First-principles data

transition-state theory on ωB97M-V//r2SCAN+rVV10 run on non-crystalline SiO2 with 4.1 surface OH groups per square nanometer, reaction O-H* + Ru(tmm)(CO)3 → O-Ru(CO)3(tmm·H)* (Ru(tmm)(CO)3 = tricarbonyl(trimethylenemethane)ruthenium) at a full inhibitor layer of tris(dimethylamino)(methyl)silane (bound by SiMe(NMe2)3 + H* → SiC5H15N2* + C2H7N; 1.4 per nm²), less one molecule per cell,, 1.45 nm² surface unit cell, gas-phase pressure of 10 Pa (remark: not checked against measurements; one patch of a glass that a learned potential made; the slab has a lower form; with estimated vibrations) finished: Arrhenius activation energy of the reaction from the adsorbed state (250 °C) = 1.05 eV, log10 of the rate constant of the reaction from the adsorbed state in s⁻¹ (250 °C) = 2.2, log10 of the reverse rate constant in s⁻¹ (250 °C) = -1.9, log10 of the forward rate per site in s⁻¹, ignoring the reverse reaction (250 °C) = -4.1
transition-state theory on HSE06-D3(BJ)//r2SCAN+rVV10 run on amorphous Si3N4 with 4.3 NH2 and 4.3 NH per nm², reaction CF3COOH → O2CCF3* + H* (opening one of the surface's Si-N bonds), 1.16 nm² cell, gas at 10 Pa (remark: r2SCAN+rVV10 missed its lab check on sticking probabilities; its edge-sharing tetrahedra may be unusually reactive; one patch of a glass that a learned potential made; the slab has a lower form; with estimated vibrations) finished: Arrhenius activation energy of the reaction from the adsorbed state (250 °C) = 0.10 eV, log10 of the rate constant of the reaction from the adsorbed state in s⁻¹ (250 °C) = 11.6, log10 of the reverse rate constant in s⁻¹ (250 °C) = 7.8, log10 of the forward rate per site in s⁻¹, ignoring the reverse reaction (250 °C) = 4.3
transition-state theory on r2SCAN+rVV10 run on bare Ru(0001), reaction HfCp(NMe2)3 → C11H22HfN3* + H* (by C-H scission; HfCp(NMe2)3 = (cyclopentadienyl)tris(dimethylamido)hafnium) at a full inhibitor layer of C6H6 (bound by C6H6 → C6H6*; 2.5 per nm²), less one molecule per cell,, 1.57 nm² cell, gas at 10 Pa (remark: not checked against measurements; an unconfirmed saddle; the inhibitors move aside, over an unknown barrier; with estimated vibrations) finished: Arrhenius activation energy of the reaction from the adsorbed state (250 °C) = 0.69 eV, log10 of the prefactor of the reaction from the adsorbed state in s⁻¹ (250 °C) = 13.1, log10 of the rate constant of the reaction from the adsorbed state in s⁻¹ (250 °C) = 6.4, log10 of the reverse rate constant in s⁻¹ (250 °C) = 4.9, log10 of the reaction probability per collision (250 °C) = -1.6